First-principles data

| compound | symmetry | theory | density ρ [g/cc] |
|---|---|---|---|
| orthorhombic CoFeF$_{4}$ | Pnc2, no. 30 | r2SCAN+U | 4.44 |